ZrCd (P4/nmm): calculated and measured properties

Lattice constant a: calculated: r2SCAN 3.113 Å; PBE 3.116 Å; PBEsol 3.104 Å | expt.: 3.124 Å (B11)
Lattice constant c: calculated: PBEsol 8.769 Å; r2SCAN 9.003 Å; PBE 9.151 Å | expt.: 8.75 Å (B11)